Computed values

DFT (r2SCAN) gives MnSiN$_2$ (manganese silicon nitride) (space group P4$_1$2$_1$2, no. 92) a formation enthalpy of -1.00 eV/atom.
hybrid DFT (HSE06) predicts that Ag2CuTaTe4 (space group P-42m) has a formation enthalpy of -0.36 eV/atom.
DFT (r2SCAN) predicts that MgCoO2 (space group P3m1) has a formation enthalpy of -1.97 eV/atom.
r2SCAN+rVV10 predicts that Ho$_4$Sb$_3$ (space group I$\bar{4}$3d, no. 220) has a formation enthalpy of -1.16 eV/atom.
r2SCAN+rVV10 predicts that (NO)(PF$_6$) (nitrosyl hexafluorophosphate) (space group P1, no. 1) has a formation enthalpy of -2.14 eV/atom.
DFT (r2SCAN) predicts that Ni$_6$La$_6$P$_{16}$S (space group R3m, no. 160) has a formation enthalpy of -1.02 eV/atom.
DFT (r2SCAN) predicts that half-Heusler BiNiY has a formation enthalpy of -0.76 eV/atom.
hybrid DFT (HSE06) gives GaCdCs$_3$Te$_4$ (space group P2$_1$2$_1$2$_1$, no. 19) a formation enthalpy of -0.95 eV/atom.
r2SCANh gives Ti$_2$PbBaO$_6$ (space group R3m, no. 160) a formation enthalpy of -2.98 eV/atom.
r2SCAN+rVV10 gives CaMg(O2)2 (space group P21/c) a formation enthalpy of -2.04 eV/atom.
DFT (r2SCAN) gives Sr4TiNb3O12 (space group Im-3m) a formation enthalpy of -3.19 eV/atom.
DFT (r2SCAN) predicts that TiNb4O5 (space group P4/mmm) has a formation enthalpy of -2.33 eV/atom.
r2SCAN+rVV10 gives Zn2TeSe (space group P-4m2) a formation enthalpy of -0.66 eV/atom.
r2SCAN+rVV10 predicts that luzonite-type Ga$_3$InN$_4$ has a formation enthalpy of -0.52 eV/atom.
r2SCAN+rVV10 predicts that V$_3$InO$_9$ (space group C2/m, no. 12) has a formation enthalpy of -2.42 eV/atom.
DFT (r2SCAN) predicts that Sc$_2$Cs$_4$S$_5$ (space group P$\bar{1}$, no. 2) has a formation enthalpy of -1.77 eV/atom.